With DFT-PBEsol, we obtain for VRbBr6 in F-43m (on the lattice of CsVBr6) a 50th-percentile optical transition energy of 1.058 eV.

Calculations on BiCo2SbO8 in Immm with mBEEF (remark: doubtful: it includes the strain energy of another functional's geometry) yield an E_f of -1.24 eV atom⁻¹.

Calculations on PtLa in P63/mmc with DFT-PBEsol yield a bulk modulus K of 93 GPa.

Calculations on Ag2MgGeTe4 in I-42m with DFT (r2SCAN) yield a volume of 31.9 Å³ per atom.

Calculations on VRh3As4 in Pm with DFT (r2SCAN) yield a mean distance d_avg of the 6 nearest atoms from the V site of 2.542 angstrom.

Calculations on MoNb2ZrSi4 in R-3m with DFT-PBEsol yield a density of electronic states g(E) within roughly 0.2 eV on either side of the Fermi level of 0.751 states/eV per atom.

With GLLB-SC, we obtain for Sb2S3 in R-3c (at 1.5 GPa) a hole effective mass (harmonic mean over directions) of 0.757 m0.

With DFT-PBEsol, we obtain for Li4Sr4Bi3Sb in I4mm (-0.75% uniaxial strain along [100]) a volume of 28.0 Å³ per atom.